Calculated properties

| Compound | Symmetry | Method | Absorption of a small sphere in water (400 to 700 nm) [μm²/μm³] | Absorption of a small sphere in water (700 to 1350 nm) [μm²/μm³] |
|---|---|---|---|---|
| LaY2Si4 | Immm, no. 71 | r2SCAN | 16 | 5.1 |